DFT results

formula; symmetry; system; method; remark; result
clean TiN(100); -; "reaction MoOF4 → MoOF3* + F* at a full inhibitor layer of acetylacetone (enol) (bound by Hacac → C5H7O2* + ½ H2; 3.4 per nm²), surface cell area 1.78 nm², p = 10 Pa"; transition-state theory on rev-vdW-DF2//r2SCAN+rVV10; "not checked against measurements; each molecule is taken to wait as the bound ion; with estimated vibrations"; log10(k_−1/s⁻¹) for the reverse step at 400 °C 2.5
(001) face of silicon (2×1 structure, rest of the surface covered with H); -; band of the antisymmetric C-H stretch of CH3 bonded to Ge (2 modes per cell) at the reacting site after the step SiH3CH3(g) → SiH3* + CH3* (at the two atoms of one dimer (bare Ge and bare Ge)), slab model with a cell area of 2.4 nm²; PBEsol; the product may have lower forms; harmonic freq. (intensity-weighted avg.) 3061 cm-1
Cl-containing Σ = 17 (530)[001] symmetrical tilt boundary in BCC Mo; -; Mo-site substitution, solute areal density 1.15 nm⁻²; r2SCAN + Landauer transport; "this method missed its lab check on pure metals' clean boundaries; may not be converged"; "additional specific resistance due to the solute 0.039 fΩ m²; specific resistance 0.900 fΩ m²; mean probability of electron backscattering at the interface 51.9 %; G/A (Landauer) 0.5764 ×10¹⁵ S/m²"
gaseous WClBr2⁻; -; quintet, anion of: dibromochlorotungsten; ωB97X-D3(BJ); -; "tungsten–chlorine distance 2.355 Å; W–Br interatomic distance (central atom to ligand) 2.512 Å; ∠Br–W–Br 93 degrees; minimum Br-W-Cl angle 133 degrees; θ_max(Br–W–Cl) 134 degrees"
bare (10-10) surface of wurtzite ZnO; -; ligand transfer O* + Hhfac → O-H* + hfac*, which hands hfac to a top Zn atom (originally bonded to 3 O), in-plane supercell area: 1.34 nm2; r2SCAN+rVV10; "the saddle covers only a later part of the step; the saddle may be that of another motion"; "Bader charge of the reacting Zn atom at the transition state 1.36 e; Bader charge of the reacting H atom at the transition state 0.60 e"
reaction Mo(N(CH3)2)(NH)* → Mo(N(CH3)2)N* + H* on Mo/N-terminated β-Mo2N(001); -; -; RPBE//rev-vdW-DF2; -; transition-state energy relative to the adsorbed reactant 1.22 eV
fluorinated α-Al2O3(1-102), with 8.2 terminal F and 8.2 bridging F per nm²; -; etch step *AlF3 + *O + HF(g) + HF(g) → *AlF3-F + *O-H + HF(g) (HF splitting its H-F bond over AlF3 and O, with a second HF as the proton's relay), in-plane supercell area: 1.22 nm2; rev-vdW-DF2//r2SCAN+rVV10; "not checked against measurements; the surface is metastable, as it has a lower form"; overall reaction energy, separated reactants to separated products -1.25 eV
W; Im-3m; jump of one solute Mo atom into a neighboring W vacancy, 2.74 Å jump with fractional vector 0.5, 0.5, 0.5; RPBE; not checked against measurements; saddle-point energy relative to the initial state 1.56 eV
gaseous TiF; -; name: titanium monofluoride; ωB97M-V//ωB97X-D3(BJ); -; "energy of the relaxed cation relative to the cation at the neutral geometry -0.05 eV; anion relaxation energy (E_relaxed − E_neutral geometry) -0.02 eV"
first transition state in the aqueous cleavage of the Si-N bond of Si(OSiH3)(NH2)2-NHSiH3 (a cluster model of silicon oxynitride) by H3PO4; -; "3 further explicit waters, etchant at 1 mol/L, associative path; at this point: Si-O forms"; B3LYP-D4/C-PCM; -; "internuclear distance of the scissile Si–N bond to the leaving group 1.700 Å; imag. freq. (abs. value) 56 cm-1; Si-O distance (forming bond) 2.429 Å; angle of the bond being formed to the leaving-group bond 77 degrees"
clean, unfunctionalized surface of amorphous HfO2; -; inhibitor layer of aniline (bound by aniline → C6H6N* + H*), 1.19 nm² periodic slab model; rev-vdW-DF2//r2SCAN+rVV10; "r2SCAN+rVV10 missed its lab check on layers' densities and losses; one patch of a glass that a learned potential made"; "ΔE_rxn per added molecule, 0 → 0.8 nm⁻² -1.72 eV; ΔE_rxn per added molecule, 0.8 → 1.7 nm⁻² -1.80 eV; ΔE_rxn per added molecule, 1.7 → 2.5 nm⁻² -0.79 eV"
gaseous (CF3)2CHOH; -; name: hexafluoroisopropanol; binary-encounter-Bethe (BEB) theory on Hartree-Fock orbitals with an ωB97M-V threshold; not checked against measurements; peak position of the electron-impact ionization cross section 121 eV
monoclinic ZrO2; P21/c; Si on Zr's site next to interstitial H, charge +1, C1 symmetry, local vibrational mode: the 3rd highest of 6, mainly a stretch of O-Si; r2SCAN; -; "mode kinetic energy fraction on O at 1.62 Å from the defect's Si 0.51; fractional contribution of the defect's silicon atom to the kinetic energy of the mode 0.35; mode kinetic energy fraction on O at 1.64 Å from the defect's Si 0.07"
aqueous conversion of [Fe(C4H3O6)(H2O)3] (octahedral, sextet, ligand bound by 1 alcohol O and 2 carboxyl O, protonated at alcohol O) to [Fe(C4H3O6)(H2O)4] (octahedral, sextet, ligand bound by 1 alcohol O and 1 carboxyl O, protonated at alcohol O); -; "balanced by liquid water; ligand, in any protonation state: L-tartrate"; r2SCAN-D4/SMD//B3LYP-D4 with no outer waters; not checked against measurements; ΔG⦵ at 25 °C 13.7 kJ mol⁻¹
silicon-doped HfO2, monoclinic P21/c polymorph, 6.25% cation-site doping; -; coherent with the (111) plane of the polar phase at 0% biaxial strain, in its own most stable orientation, one SQS supercell (Hf30Si2O64); HSE06 on r2SCAN+rVV10 geometries; "not checked against measurements; the monoclinic phase is strongly distorted"; calculated Eg (counting any defect levels) 6.14 eV
CHCHCCHO(ads) on Ir(111); -; -; RPBE//rev-vdW-DF2; the same calculation in rev-vdW-DF2 missed its lab check; ΔE_form with CH4, H2O and H2 gases as the energy reference 5.79 eV
an isolated pair of neutral Fe and Au atoms; -; lowest electronic state found; scalar-relativistic r2SCAN; -; "energy gap between the two lowest electronic configurations found at 1.2 Å 0.54 eV; energy gap between the two lowest electronic configurations found at 1.3 Å 0.95 eV; energy gap between the two lowest electronic configurations found at 1.4 Å 0.41 eV; energy gap between the two lowest electronic configurations found at 1.5 Å 0.10 eV; energy gap between the two lowest electronic configurations found at 1.6 Å 0.26 eV; energy gap between the two lowest electronic configurations found at 1.8 Å 0.77 eV"
gaseous MnMe(CO)3⁺; -; sextet, cation of: tricarbonyl(methyl)manganese; r2SCAN-D4//ωB97X-D3(BJ); a ground state's spin is unsure; electronic energy difference E(quartet) − E(sextet) -0.16 eV
Al3Ni; Pnma, no. 62; aluminum-on-nickel-site plus nickel monovacancy pair; PBEsol + transition-state theory with r2SCAN vibrations; "the same calculation in r2SCAN missed its lab check on diffusion in compounds; a lower path may exist"; log₁₀ of the defect's own diffusivity parallel to c (cm²/s, not multiplied by defect concentration) at 300 °C -25.3
amorphous In-Zn oxide (In:Zn = 1:5); -; "Zn atom (neighbours O at 1.93, 1.96 and 2.00 Å; H at 1.72 Å; nearest metal Zn at 2.65 Å; 1.72 Å from the defect) at interstitial H (charge -1; as H on metal; nearest metals Zn at 1.7 Å, Zn at 1.9 Å, Zn at 2.3 Å, Zn at 2.6 Å and Zn at 3.1 Å)"; LAK ΔSCF on r2SCAN geometries; "not checked against measurements; a learned potential made the glass; usually not the lowest form at this charge; without the cell's charged background, about 0.2 eV higher per unit of positive charge"; core-electron binding energy shift ΔCEBE of Zn 2p from the Zn mean in the defect-free film 0.24 eV
ZnO:Ga (P6₃mc) with [Ga] = 5.9×10²⁰ cm⁻³ (1.39% of Zn sites); -; neutral dopants in a periodic supercell, undoped r2SCAN lattice parameters, without SOC; r2SCAN; not checked against measurements; "Fermi velocity relative to that of the undoped band, corrected for supercell zone folding 1; Bloch character of the unfolded band at the Fermi energy 99 %; Ga-projected weight of the band at EF 1.1 %; replaced-atom character of the undoped band at the Fermi surface 0.6 %"
rutile-phase TiO2 containing 1 Al in place of Ti and 1 F in place of O per 8 formula units; -; lowest-energy configuration found, (001) film under -2% biaxial strain, space group Cm, ideal rutile axes with a ≤ b, single domain at 0 K and constant strain; LDA; "the same calculation in r2SCAN+rVV10 missed its lab check; undoped rutile TiO2 comes out much too soft"; "orientationally averaged static dielectric constant 84.6; out-of-plane static dielectric constant 94.7; static dielectric constant ε0 in the a direction 79.6; static dielectric constant along b 79.6; εc(0) 94.7"
Si2Ta; P6_222, no. 180; Ge_Si; r2SCAN; not checked against measurements; "formation energy relative to the most stable Ge site in the extreme Ta-rich limit, where a native defect has zero formation energy 0.00 eV; formation energy relative to the most stable Ge site in the extreme Si-rich limit, where a native defect has zero formation energy 0.00 eV; ΔEf relative to the most stable Ge site (midpoint chemical potentials) 0.00 eV"
dissociative electron attachment to gas-phase SiOBr2 yielding SiOBr⁻ + Br; -; -; ωB97M-V//ωB97X-D3(BJ); not checked against measurements; thermodynamic threshold energy at 0 K 0.16 eV